Simulation summary

Al4P3As in Amm2 by HSE06 => computed band gap 2.06 eV
HfAl2SrO6 in R32, at 8 gigapascals by rVV10 => computed band gap 3.91 eV